When a Pca2_1 ZrO2 (001) slab in vacuum (6 cation layers) (polar direction [001], N substituting for lattice O (positive face) and adsorbed H⁺ (negative face), each at 1 per 27 Å² cell) is calculated with LDA on r²SCAN+rVV10 geometries (remark: not checked against measurements; rough, as the bare film leaves this phase), the energy change from the bare film (per pair of charges put on the faces, taking up NH3 and giving off H2O, negative if favorable) is 2.154 eV. When a free-standing (011) film of 6 cation layers cut from polar orthorhombic (Pca21) Hf0.5Zr0.5O2 (polar axis c, Hf and Zr in alternate planes, 1×2 cell, with 1 × (O²⁻ added on the positive face and O²⁻ taken off on the negative face) per 75 Å² cell) is calculated with HSE06 on r²SCAN+rVV10 geometries (remark: not checked against measurements; the bare film is only metastable), the energy change from the bare film (per pair of charges put on the faces, negative if favorable) is -2.081 eV and the change in ionisation energy from the bare film (from the bulk band edge, mean of both faces) is -0.67 eV. We ran r²SCAN on r²SCAN+rVV10 geometries on a Pca2_1 HfO2 (011) slab in vacuum (12 cation layers) (P_s along c, 1×2 surface mesh, O²⁻ added to and removed from the positive and negative faces respectively, 1 each per 74 Å² cell) (remark: not checked against measurements; the bare film is only metastable) and found that its energy change from the bare film (per pair of charges put on the faces, negative if favorable) is -2.831 eV. When an unsupported w-ZnO(0001) film (P6_3mc, 6 cation layers) (NH2⁻/H⁺ adsorbed on the positive/negative polar surface, 2 of each per 2×2 supercell of area 36 Å²) is calculated with LDA on r²SCAN+rVV10 geometries (remark: not checked against measurements; the bare film is only metastable), the energy change from the bare film (per pair of charges put on the faces, taking up NH3, negative if favorable) is -2.410 eV.